Computed values

Task: estimate the r²SCAN+SOC result for a tantalum dopant on a zirconium site in tetragonal CHf3N4Zr2 (I4/mmm) (substitution level 1/10) (remark: doubtful).
Answer: density of states within about 0.4 eV of the Fermi level 0.261 states/eV per atom

Task: estimate the HSE06 hybrid DFT result for a cadmium dopant on a zirconium site in CrB-type SiZr (x_Cd = 8.33%).
Answer: density of states within about 0.4 eV of the Fermi level 0.309 states/eV per atom

Task: estimate the DFT (PBEsol) result for a neutral Nb vacancy in NbPtPd4 (Cmmm) (36-atom cell) (remark: doubtful: the average over energy may be far from the value at the Fermi level itself, and can even change the other way).
Answer: density of states within about 0.4 eV of the Fermi level 0.774 states/eV per atom

Q: What does HISS give for fcc Zr?
A: The density of states within about 0.4 eV of the Fermi level is 1.143 states/eV per atom.